Computed values

At the DFT-HSE06 level, ZnInCsSe₂ (Cmme, No. 67) shows a calculated minimum direct band gap of 0.541 eV.
According to r2SCAN+rVV10, C8H4Cr2Te8P2 (Cmce) has a ρ of 4.276 g/cm^3, an average nearest-neighbour interatomic distance of 1.637 Å, a unit-cell parameter a of 18.02 Å, a cell length b of 9.356 Å, a c of 11.86 Å and an average first-shell bond length around the Te site of 2.053 Å.